{"compound": "Al6AuAg3Sr2", "space_group": "P-6m2, hexagonal", "method": "r2SCAN+SOC", "remark": "doubtful: it includes the strain energy of another functional's geometry", "energy of mixing ΔE_mix (reference states: SrAg2Al3 and SrAu2Al3, both in space group P6/mmm) [meV/atom]": -1.811}